First-principles data

| crystal | symmetry | method | remark | compression modulus [GPa] |
|---|---|---|---|---|
| Sc$_{6}$As$_{2}$S | C2/m | GGA-PBEsol | - | 86 |
| PdTa$_{5}$ | Cmmm | MACE-MPA-0 (machine-learned potential) | - | 209 |
| Hf$_{6}$N$_{5}$ | C2/m | GGA-PBEsol | - | 249 |
| Ag$_{3}$Pt | P-6m2 | GGA-PBEsol | - | 154 |
| IrB2 | Pmmn | MACE-MPA-0 (machine-learned potential) | doubtful: it relaxed to a cell whose proportions differ from the given one's by over 8% | 285 |
| ZrSc$_{5}$P$_{6}$ | C2/m | GGA-PBEsol | - | 111 |
| InCu3O2 | Ibam | GGA-PBEsol | - | 94 |
| BiCoTlCl$_{6}$ | P312 | GGA-PBEsol | - | 20 |
| half-Heusler RhHfAs | - | r²SCAN | - | 168 |
| BiLa$_{2}$SbO$_{8}$ | C2 | SevenNet-0+D3(BJ) (machine-learned potential) | - | 118 |
| Cu$_{5}$O$_{8}$ | F-43m | GGA-PBEsol | - | 125 |
| In8Ga4Sb9P3 | Fmm2 | PET-OMAD-S (machine-learned potential) | - | 49 |
| NbHf$_{2}$C$_{3}$ | P-3m1 | GGA-PBEsol | - | 273 |
| Cr$_{2}$Nb$_{2}$V$_{2}$Ti | C2/m | MACE-MPA-0 (machine-learned potential) | - | 167 |
| Zr$_{3}$Hf$_{5}$N$_{8}$O$_{4}$ | Imm2 | GGA-PBEsol | doubtful: it relaxed to a cell whose proportions differ from the given one's by over 8% | 162 |
| SnPt$_{2}$Zr$_{2}$Si | R3m | HSE | - | 158 |